Q: What does evGW0@r2SCAN give for orthorhombic LaGeN$_2$F (Cmcm) (-2.4% uniaxial deformation along [100])?
A: The calculated min. direct gap is 3.007 eV.

Task: estimate the r2SCAN+rVV10 result for tetragonal ordered Mg$_{0.8}$Zn$_{0.2}$O (I4/mmm) (at 9 GPa).
Answer: calculated min. direct gap 4.887 eV

Task: estimate the HISS+SOC result for LaGa6AlN8 (P-42m).
Answer: calculated min. direct gap 3.752 eV

Q: What does MN15 give for tetragonal Mg$_2$AuGaSe$_4$ (I$\bar{4}$2m) (at 4 GPa)?
A: The calculated min. direct gap is 3.542 eV.

Q: What does hybrid DFT (HSE06) give for monoclinic BaSrZrS$_4$ (P2$_1$/m) (in the BaSrTiS$_4$ lattice)?
A: The calculated min. direct gap is 3.233 eV.

Task: estimate the hybrid DFT (HSE06) result for wurtzite GaN (P63mc) (+2% biaxial strain in the (10-10) plane, other dimensions held).
Answer: calculated min. direct gap 2.800 eV
In the lab, unstrained GaN (hexagonal, P63mc) shows a band gap of 3.44 eV (298 K).

Task: estimate the mTASK result for rhombohedral CdBeZn$_2$S$_4$ (R3m) (in the MgBeZn$_2$S$_4$ lattice).
Answer: calculated min. direct gap 3.744 eV

Q: What does HISS+SOC give for monoclinic Pb$_3$Hg$_2$Se$_3$Te$_2$ (Cm) (in the Cd$_3$Hg$_2$Se$_3$Te$_2$ lattice)?
A: The calculated min. direct gap is 1.556 eV.

Task: estimate the MN15-L result for Mg2HfTiN4 (P2/m).
Answer: calculated min. direct gap 1.147 eV

Q: What does rev-vdW-DF2 give for Ge3Si5 (P-4m2) (+3.6% biaxial strain in the (110) plane, other dimensions held)?
A: The calculated min. direct gap is 0.625 eV.

Task: estimate the r2SCAN+D3(BJ) result for triclinic IBr$_3$ (P$\bar{1}$) (at 3 GPa).
Answer: calculated min. direct gap 1.048 eV

Q: What does GLLB-SC give for monoclinic ordered Cd$_{0.25}$Hg$_{0.25}$Zn$_{0.5}$S (Cm) (at 2 GPa)?
A: The calculated min. direct gap is 2.088 eV.

Task: estimate the r2SCAN+rVV10 result for monoclinic HfSi$_2$O$_6$ (Cm).
Answer: calculated min. direct gap 3.393 eV

Task: estimate the DFT (r2SCAN) result for monoclinic ordered GeS$_{0.5}$Se$_{0.25}$Te$_{0.25}$ (C2/m).
Answer: calculated min. direct gap 0.215 eV

Q: What does DFT (PBEsol) give for Cs2GeF6 (Fm-3m)?
A: The calculated min. direct gap is 6.240 eV.

Task: estimate the DD-RSH-CAM result for tetragonal Sr$_2$SeH$_2$ (I4/mmm).
Answer: calculated min. direct gap 3.974 eV